Computed values

With r²SCAN, we obtain for InPd₁₄Pt in Amm2 a mean Bader charge on palladium atoms of -0.04 e, a mean Bader charge on platinum atoms of -0.38 e and a mean Bader charge on indium atoms of 0.94 e.
With r²SCAN, we obtain for Ga₁₂LaRh₆ in R-3m a mean Bader charge on lanthanum atoms of 1.55 e, a mean Bader charge on rhodium atoms of -0.92 e and a mean Bader charge on gallium atoms of 0.33 e.
With r²SCAN, we obtain for Sr2Ir3Sn in R-3m a mean Bader charge on strontium atoms of 1.32 e, a mean Bader charge on iridium atoms of -0.99 e and a mean Bader charge on tin atoms of 0.33 e.
Calculations on AgTe2O6 in P-31m with r²SCAN yield a mean Bader charge on silver atoms of 0.78 e, a mean Bader charge on tellurium atoms of 3.06 e and a mean Bader charge on oxygen atoms of -1.15 e.
Calculations on AgPd₅Y₂ in Pbam with r²SCAN yield a mean Bader charge on yttrium atoms of 1.72 e, a mean Bader charge on palladium atoms of -0.63 e and a mean Bader charge on silver atoms of -0.28 e.
With r²SCAN, we obtain for As₃Y₅ in P6₃/mcm a mean Bader charge on yttrium atoms of 1.34 e and a mean Bader charge on arsenic atoms of -2.09 e.
With r²SCAN, we obtain for Ge₂Sc₅Sn₂ in Cmce a mean Bader charge on scandium atoms of 1.49 e, a mean Bader charge on tin atoms of -1.76 e and a mean Bader charge on germanium atoms of -1.96 e.
With r2SCAN+U, we obtain for Tl2HgUI6 in P1 a mean Bader charge on thallium atoms of 0.63 e, a mean Bader charge on mercury atoms of 0.01 e, a mean Bader charge on uranium atoms of 2.03 e and a mean Bader charge on iodine atoms of -0.55 e.
Calculations on RuAsP in Pmn21 with r²SCAN yield a mean Bader charge on ruthenium atoms of 0.11 e, a mean Bader charge on arsenic atoms of 0.00 e and a mean Bader charge on phosphorus atoms of -0.11 e.
Calculations on AgCuZr₂ in Pmma with r²SCAN yield a mean Bader charge on copper atoms of -0.71 e and a mean Bader charge on silver atoms of -0.84 e.
Calculations on InSc₃ in Pmmn with r²SCAN yield a mean Bader charge on scandium atoms of 0.80 e and a mean Bader charge on indium atoms of -2.39 e.
Calculations on C₂N₂OY₆ in C2/m with r²SCAN yield a mean Bader charge on yttrium atoms of 1.77 e, a mean Bader charge on carbon atoms of -2.28 e, a mean Bader charge on oxygen atoms of -1.53 e and a mean Bader charge on nitrogen atoms of -2.00 e.
With r²SCAN, we obtain for InZnZr in Cmmm a mean Bader charge on zirconium atoms of 1.13 e, a mean Bader charge on zinc atoms of -0.47 e and a mean Bader charge on indium atoms of -0.67 e.
Calculations on AgTeSeO6 in P-31c with r²SCAN yield a mean Bader charge on silver atoms of 0.87 e, a mean Bader charge on tellurium atoms of 3.32 e, a mean Bader charge on selenium atoms of 2.18 e and a mean Bader charge on oxygen atoms of -1.06 e.
Calculations on LaMn₃Si₂ in C2/m with r²SCAN yield a mean Bader charge on lanthanum atoms of 1.45 e, a mean Bader charge on manganese atoms of 0.29 e and a mean Bader charge on silicon atoms of -1.16 e.
With r2SCAN+rVV10, we obtain for Sb₄Y₃Zr in P2/c a mean Bader charge on yttrium atoms of 1.70 e, a mean Bader charge on zirconium atoms of 1.59 e and a mean Bader charge on antimony atoms of -1.67 e.
With r²SCAN, we obtain for Ge₂Ni₉Pt in P4/mmm a mean Bader charge on nickel atoms of 0.03 e, a mean Bader charge on platinum atoms of -0.66 e and a mean Bader charge on germanium atoms of 0.18 e.
With r²SCAN, we obtain for BaPd₂Si₂ in C2/m a mean Bader charge on barium atoms of 1.35 e, a mean Bader charge on palladium atoms of -0.83 e and a mean Bader charge on silicon atoms of 0.15 e.
With r2SCAN+U, we obtain for Mn₆O₂₃Sr₁₂ in P-1 a mean Bader charge on strontium atoms of 1.58 e, a mean Bader charge on manganese atoms of 1.89 e and a mean Bader charge on oxygen atoms of -1.32 e.
With r²SCAN, we obtain for Ag₂La₅Rh₂ in Cmce a mean Bader charge on lanthanum atoms of 1.21 e, a mean Bader charge on rhodium atoms of -1.70 e and a mean Bader charge on silver atoms of -1.32 e.
Calculations on C15 MgZn₂ in Fd-3m with r²SCAN yield a mean Bader charge on magnesium atoms of 1.56 e and a mean Bader charge on zinc atoms of -0.78 e.
With r²SCAN, we obtain for LaMgNbO₆Sr in I-4 a mean Bader charge on strontium atoms of 1.62 e, a mean Bader charge on lanthanum atoms of 2.16 e, a mean Bader charge on magnesium atoms of 1.76 e, a mean Bader charge on niobium atoms of 2.83 e and a mean Bader charge on oxygen atoms of -1.40 e.
Calculations on SrMg2Ga6 in Immm with r²SCAN yield a mean Bader charge on strontium atoms of 1.38 e, a mean Bader charge on magnesium atoms of 1.57 e and a mean Bader charge on gallium atoms of -0.75 e.
With r2SCAN+rVV10, we obtain for Mn₂SSe₃ in P-3m1 a mean Bader charge on manganese atoms of 1.20 e, a mean Bader charge on selenium atoms of -0.55 e and a mean Bader charge on sulfur atoms of -0.75 e.
Calculations on MgPd9In2 in P4/mmm with r²SCAN yield a mean Bader charge on magnesium atoms of 1.62 e, a mean Bader charge on palladium atoms of -0.37 e and a mean Bader charge on indium atoms of 0.85 e.
Calculations on C₁₈H₁₀S₂ in P2₁/c with r2SCAN+rVV10 yield a mean Bader charge on carbon atoms of -0.05 e, a mean Bader charge on hydrogen atoms of 0.06 e and a mean Bader charge on sulfur atoms of 0.19 e.
With r²SCAN, we obtain for B₂CrTa₂ in P4/mbm a mean Bader charge on tantalum atoms of 1.27 e, a mean Bader charge on chromium atoms of 0.24 e and a mean Bader charge on boron atoms of -1.39 e.
With r²SCAN, we obtain for Ca₄O₂₀Si₄Ti₃Zr in P-1 a mean Bader charge on calcium atoms of 1.64 e, a mean Bader charge on zirconium atoms of 2.74 e, a mean Bader charge on titanium atoms of 2.40 e, a mean Bader charge on silicon atoms of 3.31 e and a mean Bader charge on oxygen atoms of -1.49 e.
With r²SCAN, we obtain for RaAlSi4O3N5 in Cmc21 a mean Bader charge on radium atoms of 1.66 e, a mean Bader charge on aluminum atoms of 2.55 e, a mean Bader charge on silicon atoms of 3.22 e, a mean Bader charge on oxygen atoms of -1.70 e and a mean Bader charge on nitrogen atoms of -2.40 e.
Calculations on C₃₀H₂₈S₂ in P-1 with r2SCAN+rVV10 yield a mean Bader charge on carbon atoms of -0.04 e, a mean Bader charge on hydrogen atoms of 0.03 e and a mean Bader charge on sulfur atoms of 0.28 e.
With r2SCAN+rVV10, we obtain for C₂₁H₁₅BrO in P-1 a mean Bader charge on carbon atoms of 0.01 e, a mean Bader charge on hydrogen atoms of 0.07 e, a mean Bader charge on oxygen atoms of -1.14 e and a mean Bader charge on bromine atoms of -0.10 e.
With r2SCAN+rVV10, we obtain for C₁₂H₂₀Cl₂PtS₂ in P2₁/c a mean Bader charge on platinum atoms of 0.43 e, a mean Bader charge on carbon atoms of -0.02 e, a mean Bader charge on hydrogen atoms of 0.04 e, a mean Bader charge on sulfur atoms of 0.03 e and a mean Bader charge on chlorine atoms of -0.53 e.